First-principles data

formula  system  theory  remark  only stable charge state within the gap of amorphous InGaZn4O7 [e]
extra F atom at an interstitial site near the amorphous HfO2/amorphous InGaZn4O7 interface  0.0 Å into the amorphous InGaZn4O7 from interface 1, bonded to 2 Hf + 1 Zn at charge -1  r²SCAN  one site in one model; shallow levels aren't counted; includes a wider rearrangement of the stack  -1